DFT results

Compound  System  Method  Remark  Peak normal stress σ_max in an ab initio tensile test [GPa]
the Σ3 (112)[1-10] symmetric tilt grain boundary in bcc Mo  pulled along its normal at 0 K with the lateral lattice held, 20-site bicrystal 2.7 Å across at its narrowest with boundaries 13 Å apart, 450 eV cutoff  RPBE  not checked against measurements; usually a few % past an instability  36.7